DFT results

According to DFT-PBEsol, 3-atom Mo cluster on Cl-covered Si(100)-(2×1), each dimer atom bearing one Cl (lowest-energy isomer located, incl. any surface reaction) (remark: the same calculation in r2SCAN+rVV10 missed its lab check; it reacts with the surface, and a lower structure may well be missing) has a formation energy per metal atom (reference: bulk metal) of 1.57 eV and a cluster binding energy per atom with respect to atoms in vacuum (> 0 if bound) of 5.55 eV.